Computed values

shorted capacitor of polar (Pca21) ZrO2 (001) on Ti-ended TiN(111) and under Mo(110), 8 cation planes thick, rock-salt TiN and bcc Mo strained to fit the film, abrupt single-domain model, polarization counted from cubic fluorite, polarized toward the top interface / RPBE on r2SCAN+rVV10 geometries (remark: the same calculation in HSE06 missed its lab check) / electron Schottky barrier height with polarization pointing away from the interface: 0.76 eV / electron barrier height for polarization directed toward the interface: 1.35 eV / p-type SBH (polarization away from the interface): 3.20 eV / p-type Schottky barrier with polarisation pointing towards the interface: 2.61 eV
p(2×2)-reconstructed Si(100) slab (initially adsorbate-free, tilted dimers) with HBr added at an areal density of 6.8 nm⁻², recoil ejection of SiHBr2 from the surface, center-of-mass impulse on SiHBr₂ along the outward normal, with its Si atom 1.29 Å below the highest atom and 1 Si-Si bond to the substrate, cell area 1.18 nm², T = 0 K / DFT (r2SCAN) (remark: this method missed its lab check on differences between elements' cohesive energies) / ΔE for removal of neutral SiHBr₂ to infinity (all atoms frozen): 2.68 eV
O in-diffusion at Al-terminated Al₃Ta(110), 1.4 O/nm², most stable site at depth ≤ 2.15 Å → most stable site at 2.15–5 Å depth / RPBE on rescaled rev-vdW-DF2 geometries (remark: not checked against measurements; not the effective barrier, as the route passes a lower minimum that would trap the atom) / energy of the saddle point relative to the starting site, without zero-point energy: 0.61 eV
a free-standing (101) film of 8 cation layers cut from polar orthorhombic (Pca21) Hf0.5Zr0.5O2, polar axis c, Hf and Zr in alternate planes, at -3% biaxial strain, bare / r2SCAN+rVV10 (remark: not checked against measurements; it may have no barrier to the lower form; only metastable) / average nearest-neighbour bond length in cation plane 1 starting from the polarisation's positive face: 2.031 Å / average nearest-neighbour bond length in cation plane 2 starting from the polarisation's positive face: 2.126 Å / average nearest-neighbour bond length in cation plane 3 starting from the polarisation's positive face: 2.097 Å / average nearest-neighbour bond length in cation plane 4 starting from the polarisation's positive face: 2.116 Å / average nearest-neighbour bond length in cation plane 5 starting from the polarisation's positive face: 2.108 Å / average nearest-neighbour bond length in cation plane 6 starting from the polarisation's positive face: 2.105 Å
hydroxylated bixbyite In₂O₃(111) surface with 3.4 bridging OH groups per nm², N atom (in C6H18N3Sn; bonded to 2 C and Sn) of the adsorbed product of the step O-H* + Sn(NMe2)4 → O-Sn(NMe2)3* + HNMe2, adsorbate coverage of 0.56 per nm² / PBEsol ΔSCF on r2SCAN+rVV10 geometries (remark: its lab check passed, but had no case like this; the product may have lower forms) / E_B(N 1s) (adsorbate-free surface E_vac = 0, calibrated to one experimental line): 403.05 eV
rearranged form of hydroxylated hexagonal La2O3(0001), with OH, after adsorbing 5.0 HCl per nm², removal of one surface atom as LaCl3(g), 1.20 nm² cell / r2SCAN+rVV10 (remark: not checked against measurements; a rebuilt layer, which a real surface needn't reach; an upper bound) / energy of removal at the most favourable site found, using surface ligands where any are needed: 6.70 eV
sapphire (alumina), C_Al-Ga_Al complex, charge 0, spin 1/2, about C1 symmetry, nucleus: O with 1 C at 1.38 Å, 2 Al at 1.95 to 2.15 Å and 1 Ga at 2.23 Å, 1.38 Å from the atom with the most spin / r2SCAN on HSE06 geometries (remark: this charge is never the stable one; in a test radical the isotropic part was over 25% off the all-electron value) / isotropic ¹⁷O hyperfine constant A_iso: -21.9 MHz / anisotropic ¹⁷O hyperfine coupling constant b (A∥ = a + 2b): -13.5 MHz
reaction TiCpCl3* → TiCpCl2* + Cl* on Al-terminated γ-TiAl(110) precovered with 5.8 C2H5 per nm², simulation cell of 1.37 nm² in the surface plane / harmonic transition-state theory on optB88-vdW//rev-vdW-DF2 (remark: the same calculation in rev-vdW-DF2 missed its lab check on clean surfaces' barriers; the surface itself rearranges; the layer rearranges into a higher form than its reference, and a lower one may exist; may include a further rebuilding of the surface; a lower path, on which other bonds change too, may exist; may be too fast, as any rise to the separated fragments isn't counted) / log₁₀ of the forward rate constant k_f (s⁻¹) at 200 °C: -5.1 / log₁₀ of the forward rate constant k_f (s⁻¹) at 300 °C: -1.9 / log₁₀ of the forward rate constant k_f (s⁻¹) at 400 °C: 0.4 / log10 of the reactive sticking probability at 300 °C, assuming no blocking by the layer: -12.6